Ag4Cd2SnGeS8 in Pm, No. 6
functional: DFT-r2SCAN
effective mass of electrons: 0.15 m0

strontium pyrotantalate in C2/m, No. 12
functional: DFT-r2SCAN
remark: doubtful
effective mass of electrons: 2.10 m0

Ca2Pb3As3O12Br in P63/m, No. 176
functional: DFT (LDA)
effective mass of electrons: 0.98 m0

TeAsCl in P3m1, No. 156
functional: r2SCAN+D3(BJ)
effective mass of electrons: 0.20 m0